1. Ba2MnB2O6(010) surface (C2/m, monoclinic), 8.0 Å film: DFT-PBEsol (remark: not the ground state) net magnetic moment 0.45 μB/atom
2. BaMoO3 (P63/mmc), Sb substituting for Mo, 1 in 8: DFT-HSE06 (remark: doubtful: it includes the strain energy of another functional's geometry) substitution energy 3.31 eV
3. AgGa2Al3 (C2/m), (010) surface, 8.7 Å film: mBEEF (remark: doubtful: it includes the strain energy of another functional's geometry) surface energy 0.76 J/m2
4. Ni5Si2 (Cccm, orthorhombic), neutral v_Ni center (13-fold site), 28-atom cell, Si-rich: SCAN+rVV10 (remark: doubtful: it includes the strain energy of another functional's geometry) formation energy 0.85 eV
5. YPtAg2 (I4/mmm, tetragonal), neutral Pt_Y center, 36-atom cell, from the pure elements: MS1 (remark: doubtful: it includes the strain energy of another functional's geometry) formation energy 3.53 eV
6. YNi5B2 (Immm, orthorhombic), Zr_Y center, 1 in 4: DFT-PBEsol density of states within about 0.4 eV of the Fermi level 0.536 states/eV per atom
7. WPd2Ag(110) surface (P4/mmm, tetragonal), 7.9 Å film: MS1 density of states within about 0.2 eV of the Fermi level 0.594 states/eV per atom
8. In5Ga2AlN8 (P3m1), neutral N vacancy (site 7 of 8), 48-atom cell: DFT-HSE06 (remark: doubtful: the moment doesn't fit the electron count, so bands are partly filled on this k-mesh) calculated widest gap near the Fermi level 1.233 eV, calculated gap between filled and empty levels 0.000 eV, net spin moment of the cell 0.500 μB, largest spin moment on one atom 0.049 μB
9. CuAg3Al4O8 (R-3m): r2SCAN+D4 mean electronic relative permittivity 5.283, long-wavelength refractive index (mean over directions) 2.298
10. LiRuO3 (Pnma): DFT-r2SCAN lattice constant a 5.178 Å, lattice constant b 7.270 Å, lattice constant c 4.991 Å, density 5.515 g/cm³, mean distance to the nearest neighbour 1.924 Å, shortest distance between two atoms 1.919 Å
11. NbPtAu (Cmcm, orthorhombic): mBEEF (remark: doubtful: it includes the strain energy of another functional's geometry) formation energy -0.52 eV/atom
12. hexagonal titanium diboride(10-11) surface, 12.1 Å film: DFT-HSE06 (remark: doubtful: it includes the strain energy of another functional's geometry) surface energy 3.40 J/m2
13. MoCo3Ni4(100) surface (I4/mmm, tetragonal), 3.5 Å film: DFT-r2SCAN density of states within about 0.2 eV of the Fermi level 0.952 states/eV per atom, spin polarisation near the Fermi level -24.48 %, largest spin moment on one atom 2.084 μB
14. Zr8Cu (I4/mmm, tetragonal): r2SCAN+SOC (remark: doubtful: it includes the strain energy of another functional's geometry) formation energy 0.07 eV/atom
15. BaPdO3(010) surface (C2/m, monoclinic), 8.4 Å film: HISS (remark: doubtful: it includes the strain energy of another functional's geometry) surface energy 0.80 J/m2
16. RbLiZnS2 (I-4m2, tetragonal): MACE-MPA-0 (machine-learned potential) volume 22.7 Å³/atom
17. AlGa3Sb2As2 (Amm2): DFT-r2SCAN formation energy -0.26 eV/atom
18. GdSiO (C2/m, monoclinic), neutral O_i center, 24-atom cell: DFT-HSE06 calculated widest gap near the Fermi level 1.097 eV, calculated gap between filled and empty levels 1.097 eV, net spin moment of the cell 0.000 μB, largest spin moment on one atom 6.930 μB
19. Na4OI2(100) surface (I4/mmm, tetragonal), 4.6 Å film: DFT-HSE06 ionization energy 5.25 eV
20. La2Zr2O7 (Fd-3m), Sb substituting for Zr, 1 in 8: DFT-r2SCAN lattice constant a 10.83 Å, mean distance from the doped site to its 6 nearest neighbours 2.130 Å, change in volume per atom 0.329 %
21. MgTaNi2(110) surface (P4/mmm, tetragonal), 8.7 Å film: DFT-r2SCAN mean distance to the nearest neighbour 2.486 Å, distance between the film's outermost nuclei 6.580 Å, shortest distance between two atoms 2.388 Å
22. RbGd2CuS4 (Cmcm, orthorhombic), Bi_S center (next to 2 Cu), 1 in 16: DFT-PBEsol lattice constant a 3.963 Å, lattice constant b 13.89 Å, lattice constant c 13.75 Å, mean distance from the doped site to its 2 nearest neighbours 2.657 Å, change in volume per atom 2.710 %
23. CsEuF3 (Pm-3m), La substituting for Eu, 1 in 8: DFT-PBEsol (remark: doubtful) density of states within about 0.4 eV of the Fermi level 1.412 states/eV per atom, spin polarisation near the Fermi level 86.19 %
24. K3Na3Pt3SbTe5 (P1, triclinic), far pair: DFT-PBEsol (remark: doubtful: the reference from which the result counts may be unsound) interaction energy of the pair (negative for attraction) -0.032 eV
25. Sr2CuCrO3S (P4/nmm), (100) surface, 9.7 Å film: sX-LDA electron affinity 2.15 eV
26. Ti3AlC (Pm-3m), Nb substituting for Al, 14.3% Nb: DFT-r2SCAN lattice constant a 4.180 Å, mean distance from the doped site to its 12 nearest neighbours 2.950 Å, change in volume per atom 0.968 %
27. YAu4Zn3(10-10) surface (R-3m, rhombohedral), 6.4 Å film: DFT-HSE06 work function 4.07 eV
28. NaGeBiTe3 (P3m1, trigonal), neutral Bi_i center, 24-atom cell: TPSSh (remark: doubtful) net spin moment of the cell 0.500 μB, largest spin moment on one atom 0.068 μB
29. Ti4RhAg(110) surface (P4/mmm, tetragonal), 6.4 Å film: r2SCAN+rVV10 work function 4.09 eV
30. AuAg(001) surface (Pmma, orthorhombic), 10.0 Å film: vdW-DF-cx calculated band gap 0.00 eV
31. Ni2Sn(11-20) surface (P63/mmc, hexagonal), 8.5 Å film: DFT-PBEsol work function 4.75 eV
32. Y2ScN3(010) surface (Immm, orthorhombic), 4.8 Å film: r2SCAN+SOC ionization energy 3.05 eV